Mg2Hf2(CN2)3N2 (space group R-3m, no. 166) by DFT-r2SCAN (remark: or more) => m*e along the heaviest axis 50 mₑ, highest hole effective mass in any crystal direction 50 mₑ
Ca2PbS3 (space group P-3m1, no. 164) by r2SCAN+rVV10 (remark: or more) => m*e along the heaviest axis 50 mₑ
SrLu2H4O2 (space group I4/mmm, no. 139) by DFT-r2SCAN (remark: or more) => m*e along the heaviest axis 50 mₑ